Computed values

Calculations on La on the Hf sublattice at the (101) twin boundary of monoclinic HfO2 (Hf-site substitution at 1.6 Å from the boundary plane, charge -1, 0.82 nm² per solute atom) with DFT-r2SCAN (remark: not checked against measurements; no finite-size charge correction) yield an energy of the segregated solute minus that of the solute on a substitutional site in bulk HfO2 of -0.65 eV.